r2SCAN+rVV10 gives AlCs₃Sb₂ (#72) an energy above the ground-state hull of 17 meV/atom, an E_coh per atom of 2.54 eV atom⁻¹, a calculated density of 4.23 g cm⁻³ and a formation energy with SOC of -0.593 eV atom⁻¹.
r²SCAN predicts that ZrCuAgZn (F-43m) has a nearest-neighbour bond length d(Cu–Ag) of 2.74 Å, a nearest-neighbour bond length d(Zr–Cu) of 2.74 Å and a nearest-neighbour bond length d(Zr–Zn) of 2.74 Å.
r2SCAN+U predicts that Cl₆InU (#148) has an electron effective mass mn* (density of states) of 18 m_e, a conduction-band effective DOS at 300 K of 2e+21 cm^-3, an E(next same-spin CB) − E(lowest CB) of 0.00 eV, a mh of 5.3 m_e, a hole density-of-states effective mass of 6.0 m_e and a hole effective density of states (Nv) at 300 K of 3.7e+20 cm^-3.
r²SCAN gives SrRh2Zn9 (I41/amd) a bare conduction-electron plasma energy Ep of 3.73 eV, a smallest principal value of unscreened ħω_p of 3.67 eV, a lowest volume plasmon energy Ep of 12.29 eV, a Q_LSP (−ε′/ε″) at 633 nm of 0.48, a percentage of solar radiation absorbed by an opaque slab of 31 % and a daylight transmission at 10 nm thickness of 25 %.
r2SCAN+rVV10 predicts that NiSe₅Ta (#63) has an ε2^inter(0.5 eV) of 26, an ε2^inter(0.75 eV) of 25, an ε2^inter(1 eV) of 23, an ε2^inter(1.25 eV) of 16, an ε2^inter(1.5 eV) of 15 and an ε2^inter(2 eV) of 15.
r²SCAN gives BrH₂LaS₂ (#11) a Pugh ratio (K/G) of 1.94, a longitudinal acoustic velocity of 3.68 km s⁻¹, a vt of 2.04 km s⁻¹, an average sound velocity of 2.27 km s⁻¹, a characteristic Debye temperature Θ of 246 K and a minimum lattice thermal conductivity κ_min of 0.57 W/(m·K).
r²SCAN predicts that Co₂NiPd₆ (#69) has a volume dependence of the magnetic moment, ∂ln m/∂ln V of -0.10 and an inverse volume compressibility of 177 GPa.
r²SCAN gives RuTi₄Zr (#12) an elastic stiffness constant C44 of 60.9 GPa, an elastic stiffness constant C55 of 63.3 GPa, an elastic stiffness constant C66 of 70.0 GPa, an elastic stiffness constant C15 of 0.5 GPa, an elastic stiffness constant C25 of -4.5 GPa and an elastic stiffness constant C35 of -7.6 GPa.
r²SCAN gives Y2Ni4IrGe3 (P-4m2) a germanium 4s occupation number per atom of 1.4, a germanium 4s band centre (filled states only, Fermi level at zero) of -9.46 eV, a germanium 4p occupation number per atom of 3.1 and a germanium 4p band centre (filled states only, Fermi level at zero) of -3.70 eV.
r²SCAN gives InMgY₃ (#63) a magnetic moment of 0.25 μB/atom.
r2SCAN + SOC gives C₁₃H₁₀CdFNO₅ (#2) a hole-band spin splitting of 0.00 meV, a coefficient α of the SOC-induced valence-band spin splitting of 0.00 eV Å, an energy separation of the spin-split conduction bands of 0.00 meV and a conduction-band spin-splitting constant α of 0.00 eV Å.
r²SCAN predicts that Y5NiAu4 (P4/mmm) (remark: metallic, and in good metals electrons carry most of the heat) has a Pugh ratio (K/G) of 2.86, a longitudinal acoustic velocity of 3.78 km s⁻¹, a vt of 1.85 km s⁻¹, an average sound velocity of 2.07 km s⁻¹, a characteristic Debye temperature Θ of 219 K and a minimum lattice thermal conductivity κ_min of 0.52 W/(m·K).
r²SCAN predicts that SrYbF5 (C2/c) has a magnetic polarization J of 0.13 T.
r²SCAN predicts that CaPd₂Sb₂ (#139) has a 450 nm reflectance of 47 %, a 550 nm reflectance of 44 %, a 633 nm reflectance of 47 % and a 650 nm reflectance of 47 %.
r²SCAN predicts that CaY2Pd3 (P4/mmm) has a partial DOS of Ca 3d states at EF per eV and Ca atom of 0.44, a partial DOS of Y 4d states at EF per eV and Y atom of 0.70 and a partial DOS of Pd 4d states at EF per eV and Pd atom of 0.14.
r2SCAN+U predicts that Li4PbCoO6 (C2) has a mean combined spin moment of each Co atom and the polarization it induces of 1 Bohr magnetons.
r2SCAN+rVV10 predicts that In2SnBr2Cl2 (C2/m) has a bromine electric field gradient (Vzz) of 13.9 ×10²¹ V/m², a (Vxx − Vyy)/Vzz at the Br site of 0.03, an absolute value of eQV_zz/h at the bromine nucleus of 103 MHz, a max. NQR freq. (Br) of 51.7 MHz, a chlorine electric field gradient (Vzz) of -4.93 ×10²¹ V/m² and a (Vxx − Vyy)/Vzz at the Cl site of 0.92.
r²SCAN gives La₂OSi₂Y₂ (#139) an abs. cross section per particle volume (small sphere in water, 400–700 nm) of 17 μm²/μm³ and an abs. cross section per particle volume (small sphere in water, 700–1350 nm) of 6.3 μm²/μm³.
r2SCAN+U gives B₂Co₄O₂₅S₆ (#2) an atomic volume of 11.3 Å³/atom.
r2SCAN+U predicts that F₆KPu₂ (#139) has a mean Bader atomic volume of potassium of 18.4 Å^3, a mean Bader atomic volume of plutonium of 20.1 Å^3 and a mean Bader atomic volume of fluorine of 15.1 Å^3.
r2SCAN+rVV10 gives C15H12N4O2 (P-1) a mean Bader charge on carbon atoms of 0.20 e, a mean Bader charge on hydrogen atoms of 0.07 e, a mean Bader charge on oxygen atoms of -0.54 e and a mean Bader charge on nitrogen atoms of -0.70 e.
r²SCAN gives La₃MgZn₄ (#166) an ε2^inter(3 eV) of 8.2 and an ε2^inter(5 eV) of 6.6.
r²SCAN predicts that Mo₂RuS₄ (#2) has a shear modulus μ of 35.9 GPa, an elastic modulus of 88.1 GPa, a Poisson coefficient of 0.23, a calculated density of 5.11 g cm⁻³, an inverse volume compressibility of 52.9 GPa and an A^U of 2.1.
r2SCAN+rVV10 gives caesium hexachlorogermanate (#225) an E(VB) − E(VB−1) of 0.00 eV.
r2SCAN+rVV10 predicts that I₁₀OsTb₆ (#2) has an atomic volume of 36.8 Å³/atom.
r²SCAN gives Ag₅Al₂ (#2) an atomic volume of 16.6 Å³/atom.
r2SCAN shifted to the HSE06 gap gives AlBiGa₂O₆ (#15) a n(589 nm) for E ⊥ bc of 1.94, a nb(589 nm) of 1.96 and a refractive index for 589 nm light polarised parallel to the c-axis of 2.02.
r2SCAN shifted to the HSE06 gap + SOC predicts that O₁₂PbRb₄U₃ (#229) has a direct absorption onset at α = 10 μm⁻¹ of 4.12 eV, a direct optical absorption coefficient α at λ = 589 nm of 0.00 per μm and an ideal solar cell efficiency η (thickness L = 0.5 μm, direct absorption) of 1.4 %.
r²SCAN predicts that Au2AlSn2 (Cmc21) has an electronic DOS at the Fermi energy of 0.27 per eV per atom.
r2SCAN+U gives BiLi₄NiO₆ (#5) a magnetic moment of 0.00 μB/atom.
r²SCAN predicts that Ti3Co2Pd (P4/mmm) has an ε2^inter(0.5 eV) of 81, an ε2^inter(0.75 eV) of 71, an ε2^inter(1 eV) of 32, an ε2^inter(1.25 eV) of 19, an ε2^inter(1.5 eV) of 17 and an ε2^inter(2 eV) of 15.
r²SCAN gives CuScYZn (#216) an atomic volume of 19.8 Å³/atom.